DFT results

K5V10O27F (Pm), gap: HSE06, wavelength: 589, thickness: 500
functional: r2SCAN with independent particles and HSE06's gap
spread in the absorption edge across light polarizations: 0.59 eV
abs. coeff. (589 nm): 0.00 per μm
theoretical maximum solar cell efficiency for a film 500 nm thick: 1.3 %
ε_∞ (IPA): 4.02
V_d: 13.1